Simulation summary

Crystal & Case & Theory & Remark & Onset of the O K-edge absorption (where the cross-section reaches 0.25 Mb) [eV] & Centroid of the O K-edge absorption (over 528 to 548 eV) [eV] & Peak energy of the O K-edge absorption (1st of 4 peaks) [eV] & Peak energy of the O K-edge absorption (2nd of 4 peaks) [eV] & Peak energy of the O K-edge absorption (3rd of 4 peaks) [eV] & Peak energy of the O K-edge absorption (4th of 4 peaks) [eV] \\
\hline
In-Ga-O in the amorphous phase (In:Ga at. ratio 1:2) & O atom (neighbours Ga at 2.02 Å (which has 5 O), In at 2.07 Å (5 O), In at 2.11 Å (5 O), Ga at 2.20 Å (5 O); 2.73 Å from the defect) at an O vacancy (charge 0; the missing O was bonded to 2 In and 2 Ga; nearest metals Ga at 1.5 Å, In at 1.9 Å, In at 2.3 Å, Ga at 2.5 Å and Ga at 3.4 Å), broadened by 1 eV, energy scale aligned to the experimental peak of ZnO & LAK with a full core hole on r2SCAN geometries & such values missed their lab check; a learned potential made the glass & 531.39 & 538.97 & 532.7 & 534.5 & 540.9 & 544.5 \\